Computed values

Q: What does r²SCAN+rVV10 give for antipolar orthorhombic (Pbca) Hf0.5Zr0.5O2 with Ti on 12.5% of the cation sites (clamped to the polar phase's (111) plane at 0% biaxial strain, in its own lowest orientation, one quasi-random Hf14Zr14Ti4O64 cell) (remark: not checked against measurements)?
A: The ΔE relative to the polar Pca2_1 film is -9.9 meV per formula unit.

Task: estimate the LDA result for vacancy-compensated N-doped HfO2 in the antipolar Pbca phase (anion sites 3.12% N, O sites 1.56% vacant) (clamped to the polar phase's (001) plane at -2% biaxial strain, in its own lowest orientation, Hf32O61N2 cell) (remark: not checked against measurements).
Answer: ΔE relative to the polar Pca2_1 film -48.3 meV per formula unit

Task: estimate the HSE06 on r²SCAN+rVV10 geometries result for HfO2:Sc (6.25 cat%) in the monoclinic P21/c phase with compensating V_O on 1.56% of sites (clamped to the polar phase's (111) plane at +3% biaxial strain, in its own lowest orientation, one quasi-random Hf30Sc2O63 cell) (remark: not checked against measurements).
Answer: ΔE relative to the polar Pca2_1 film -41.2 meV per formula unit

Q: What does HSE06 on r²SCAN+rVV10 geometries give for monoclinic Hf0.5Zr0.5O2, space group P21/c (clamped to the polar phase's (101) plane at -3% biaxial strain, in its own lowest orientation, one quasi-random Hf16Zr16O64 cell) (remark: not checked against measurements; the monoclinic phase is strongly distorted)?
A: The ΔE relative to the polar Pca2_1 film is -42.6 meV per formula unit.

Task: estimate the PBEsol result for tetragonal (P42/nmc) ZrO2 with Er on 6.25% of the cation sites and compensating vacancies on 1.56% of the O sites (clamped to the polar phase's (001) plane at -2% biaxial strain, in its own lowest orientation, one quasi-random Zr30Er2O63 cell) (remark: the same calculation in r2SCAN+rVV10 missed its lab check).
Answer: ΔE relative to the polar Pca2_1 film -14.0 meV per formula unit

Q: What does r²SCAN+rVV10 give for ZrO2:Lu (6.25 cat%) in the monoclinic P21/c phase with compensating V_O on 1.56% of sites (clamped to the polar phase's (111) plane at +2% biaxial strain, in its own lowest orientation, one quasi-random Zr30Lu2O63 cell) (remark: not checked against measurements)?
A: The ΔE relative to the polar Pca2_1 film is -7.9 meV per formula unit.

Task: estimate the r2SCAN result for O-deficient monoclinic HfO2 (P21/c) with 3.12% of O sites vacant and uncompensated (clamped to the polar phase's (111) plane at 0% biaxial strain, in its own lowest orientation, Hf32O62 cell) (remark: not checked against measurements; the monoclinic phase is strongly distorted).
Answer: ΔE relative to the polar Pca2_1 film 32.5 meV per formula unit

Task: estimate the r²SCAN+rVV10 result for antipolar Pbca-HfO2 with 6.25% of the host cations replaced by lanthanum and 6.25% by niobium (clamped to the polar phase's (001) plane at +2% biaxial strain, in its own lowest orientation, one quasi-random Hf28La2Nb2O64 cell) (remark: not checked against measurements).
Answer: ΔE relative to the polar Pca2_1 film -18.6 meV per formula unit

Task: estimate the r²SCAN+rVV10 result for t-phase HfO2 (P42/nmc) with 6.25% La (cation-site basis) and 1.56% compensating O vacancies (O-site basis) (clamped to the polar phase's (001) plane at 0% biaxial strain, in its own lowest orientation, one quasi-random Hf30La2O63 cell) (remark: this method missed its lab check; the tetragonal cell is distorted, and is tetragonal only on average).
Answer: ΔE relative to the polar Pca2_1 film 57.0 meV per formula unit

Task: estimate the HSE06 on r²SCAN+rVV10 geometries result for polar Pca2₁ ZrO2 containing Be on 3.12% of cation sites together with compensating O-site vacancies on 1.56% of O sites (clamped to the polar phase's (001) plane at +2% biaxial strain, in its own lowest orientation, one quasi-random Zr31BeO63 cell) (remark: not checked against measurements).
Answer: ΔE relative to the polar Pca2_1 film -3.8 meV per formula unit

Q: What does LDA give for polar orthorhombic (Pca21) HfO2 (clamped to the polar phase's (101) plane at +3% biaxial strain, in its own lowest orientation) (remark: not checked against measurements)?
A: The ΔE relative to the polar Pca2_1 film is 0.0 meV per formula unit.

Task: estimate the HSE06 on r²SCAN+rVV10 geometries result for t-phase HfO2 (P42/nmc) with 6.25% Gd (cation-site basis) and 1.56% compensating O vacancies (O-site basis) (clamped to the polar phase's (111) plane at 0% biaxial strain, in its own lowest orientation, one quasi-random Hf30Gd2O63 cell) (remark: the same calculation in r2SCAN+rVV10 missed its lab check; the tetragonal cell is distorted, and is tetragonal only on average).
Answer: ΔE relative to the polar Pca2_1 film 35.2 meV per formula unit

Q: What does PBEsol give for t-phase HfO2 (P42/nmc) with 12.5% Sc (cation-site basis) and 3.12% compensating O vacancies (O-site basis) (clamped to the polar phase's (111) plane at -2% biaxial strain, in its own lowest orientation, one quasi-random Hf28Sc4O62 cell) (remark: the same calculation in r2SCAN+rVV10 missed its lab check; the tetragonal cell is distorted, and is tetragonal only on average)?
A: The ΔE relative to the polar Pca2_1 film is -8.6 meV per formula unit.

Q: What does r²SCAN+rVV10 give for Hf0.5Zr0.5O2:Mg (3.12 cat%) in the monoclinic P21/c phase with compensating V_O on 1.56% of sites (clamped to the polar phase's (001) plane at +3% biaxial strain, in its own lowest orientation, one quasi-random Zr16Hf15MgO63 cell) (remark: not checked against measurements)?
A: The ΔE relative to the polar Pca2_1 film is -101.5 meV per formula unit.

Task: estimate the r²SCAN+rVV10 result for the antipolar Pbca phase of HfO2 with 6.25% Sn substitution on the cation sublattice (clamped to the polar phase's (001) plane at +2% biaxial strain, in its own lowest orientation, one quasi-random Hf30Sn2O64 cell) (remark: not checked against measurements).
Answer: ΔE relative to the polar Pca2_1 film -21.0 meV per formula unit

Q: What does r2SCAN give for polar Pca2₁ Hf0.5Zr0.5O2 containing Zn on 3.12% of cation sites together with compensating O-site vacancies on 1.56% of O sites (clamped to the polar phase's (001) plane at -2% biaxial strain, in its own lowest orientation, one quasi-random Zr16Hf15ZnO63 cell) (remark: not checked against measurements)?
A: The ΔE relative to the polar Pca2_1 film is -23.2 meV per formula unit.